Simulation summary

a single H adatom on Mo(211) was studied in DFT (PBEsol) (remark: not checked against measurements), where its adatom adsorption energy E_ads (gas-phase atom as zero, negative if bound) equals -3.209 eV.

a single Cr adatom on Si(100)-(2×1), with one H on each dimer atom was studied in r2SCAN+rVV10 (remark: this method missed its lab check on metal adatoms; the adatom is metastable, as it's lower once it enters or rearranges the surface; it lies within the top layers, so is no ordinary adatom; may depend on the cell and k-mesh), where its adatom adsorption energy E_ads (gas-phase atom as zero, negative if bound) equals -1.535 eV.